DFT results

We ran DFT-r2SCAN on Ti substituting for Ga in In3GaP3As (Amm2) (1 in 4) and found that its total magnetization of the cell is 1 μ_B and its largest atomic spin magnetic moment is 0.810 μ_B.
We ran DFT-r2SCAN on S substituting for Cl in Cs2NaBiCl6 (Fm-3m) (1 in 18) (remark: doubtful) and found that its largest atomic spin magnetic moment is 0.739 μ_B.
We ran DFT-r2SCAN on I substituting for Te in Sc4As3Te (Cmmm) (1 in 4) and found that its energy of substitution is 0.92 eV.
We ran DFT-PBEsol on monoclinic ZnBi2F8 (C2/m) and found that its hole effective mass mh* harmonically averaged over directions is 1.525 m₀, its G_VRH is 25.70 GPa, its aggregate Young's modulus Y (VRH) is 68.52 GPa, its ν_VRH is 0.333 and its polycrystalline longitudinal sound velocity is 3.925 km s⁻¹.
When monoclinic Nb2VCr (C2) is calculated with DFT-PBEsol, the calculated density is 8.078 g/cc, the average nearest-neighbor distance is 2.585 Å, the average distance d_avg from V to the 14 nearest atoms is 2.862 Å and the average distance d_avg from Nb to the 14 nearest atoms is 2.864 Å.
We ran DFT-r2SCAN on trigonal ordered YSc1.5In0.5N3 (P3m1) and found that its a is 3.311 Å and its lattice parameter c is 16.07 Å.
When neutral V_O (site 3 of 12) in triclinic RbHSeO4 (P1) (42-atom cell) is calculated with DFT-HSE06 (remark: doubtful: the result may have an error that comes from the set-up or the analysis), the average outward displacement of the defect's nearest neighbors is 0.169 Å.
We ran DFT-r2SCAN on neutral S_Ag in monoclinic BaLaAgS3 (P21/m) (24-atom cell, from the pure elements) and found that its formation energy is 1.29 eV.
We ran vdW-DF2 on the (101) face of scheelite-type CaMoO4 (4.7 Å film) and found that its E_vac − E_CBM is 3.08 eV.
We ran DFT (LDA) on the (100) face of monoclinic Nb3Rh7 (C2/m) (20.6 Å film) and found that its electronic density of states near the Fermi level (within about 0.2 eV) is 0.727 states/eV per atom.
When a neutral O vacancy in Ba2ZrPdO6 (Fm-3m) (40-atom cell) is calculated with DFT-HSE06, the calculated largest spacing between adjacent energy levels near the Fermi level is 1.833 eV and the calculated ε(lowest unoccupied) − ε(highest occupied) is 1.833 eV.
We ran PET-OMAD-S (machine-learned potential) on the (010) face of orthorhombic K2Ag2GeSe4 (Fddd) (13.7 Å film) and found that its surface energy σ is 0.24 J/m^2.
We ran DFT-r2SCAN on Hg_In in rhombohedral ordered Sc0.5In0.25Ga0.25N (R3m) (1 in 4) and found that its a is 3.179 Å, its lattice parameter c is 30.93 Å, its average bond length at the dopant site (6 nearest neighbors) is 2.378 Å and its per-atom volume change ΔV/V0 is 0.802 %.
We ran DFT-r2SCAN on neutral Zr_Nb in rhombohedral Zr2Ti2NbN5 (R3m) (40-atom cell, from the pure elements) (remark: doubtful: the cells may differ in a second way, such as a distortion that only some of them made, so their differences needn't come from the stated change) and found that its formation energy is -1.63 eV.
We ran DFT (LDA) on a neutral Nb interstitial in NbW3S7Te (P3m1) (36-atom cell) and found that its electronic density of states near the Fermi level (within about 0.4 eV) is 0.371 states/eV per atom.
We ran HISS on In_Ta (11-fold site) in orthorhombic Ta5Si3 (Fmmm) (1 in 20) and found that its electronic density of states near the Fermi level (within about 0.4 eV) is 0.259 states/eV per atom.
When neutral V_Zn (next to 1 As, 1 Br and 2 I) in monoclinic Zn3AsBr2I (Pm) (28-atom cell) is calculated with DFT-PBEsol, the average outward displacement of the defect's nearest neighbors is -0.295 Å and the maximum atomic displacement in the host lattice is 1.592 Å.
When orthorhombic ordered Sc2LiAl0.5Ga1.5 (Amm2) is calculated with DFT-PBEsol, the formation energy from the elements is -0.41 eV per atom.
We ran DFT-HSE06 on orthorhombic Be8S7O (Imm2) and found that its calculated bandgap is 3.78 eV.
We ran DFT-HSE06 on cubic Ca2MgMoO6 (Fm-3m) and found that its G_VRH is 86.32 GPa, its aggregate Young's modulus Y (VRH) is 217.8 GPa, its elastic modulus C11 is 277.9 GPa, its elastic modulus C12 is 89.28 GPa, its elastic modulus C44 is 81.36 GPa and its ν_VRH is 0.262.
When the (11-20) surface of BaCuZn2 (R-3m) (8.5 Å film) is calculated with DFT-HSE06, the calculated bandgap is 0.00 eV.
We ran PBEsol+DMFT on Ni substituting for Fe (next to 4 Fe and 4 Ge) in Fe3Ge (Fm-3m) (1 in 24) and found that its largest local d moment surviving at long times in the paramagnet is 2.426 μ_B and its highest instantaneous on-site magnetic moment of the d electrons is 2.661 μ_B.
We ran r2SCAN+rVV10 on neutral Pd_Bi (site 2 of 2) in tetragonal CrPd12Bi3 (P4/mmm) (32-atom cell) and found that its electronic density of states near the Fermi level (within about 0.4 eV) is 0.759 states/eV per atom, its electron spin polarization in an energy window around EF is 26.67 %, its total magnetization of the cell is 7.102 μ_B and its largest atomic spin magnetic moment is 3.581 μ_B.
We ran DFT (LDA) on orthorhombic LiHTe (Pmc21) and found that its volume is 21.1 Å³ per atom.
When the (010) surface of Mg2HfO4 (C2/m) (8.2 Å film) is calculated with DFT-r2SCAN, the E_vac − E_CBM is 2.34 eV.
When monoclinic ordered Ga0.875Al0.125P0.25Sb0.75 (Cm) is calculated with DFT-HSE06, the calculated ε(lowest unoccupied) − ε(highest occupied) is 0.029 eV.
We ran DFT-HSE06 on Lu substituting for Y (next to 2 Ir and 4 Te) in Y4IrTe3 (Cmmm) (1 in 16) (remark: doubtful: the cells may differ in a second way, such as a distortion that only some of them made, so their differences needn't come from the stated change) and found that its electronic density of states near the Fermi level (within about 0.4 eV) is 0.419 states/eV per atom.
We ran DFT (LDA) on neutral F_i in hexagonal TaWSe4 (P-6m2) (24-atom cell, from the pure elements) (remark: doubtful: it includes the strain energy of another functional's geometry) and found that its formation energy is -1.61 eV.
When the (100) surface of TaMo2B2 (P4/mbm) (6.1 Å film) is calculated with DFT-PBEsol, the surface energy σ is 3.31 J/m^2.
We ran DFT-PBEsol on orthorhombic Ni2AsPO8 (Imm2) and found that its maximum zone-centre vibrational frequency of the computational cell is 806.1 cm^-1 and its largest atomic spin magnetic moment is 0.807 μ_B.
We ran PBEsol+DMFT on tetragonal CrIr5 (P4/mmm) and found that its largest local d moment surviving at long times in the paramagnet is 0.453 μ_B, its highest instantaneous on-site magnetic moment of the d electrons is 2.079 μ_B and its quasi-particle mass in units of the bare band mass is 1.131.
We ran DFT-HSE06 on the (11-20) surface of FeCoPtNi (R3m) (3.9 Å film) (remark: doubtful: the run may have ended in a false, metastable or unconverged electronic or spin state) and found that its net magnetization is 1.64 μB/atom.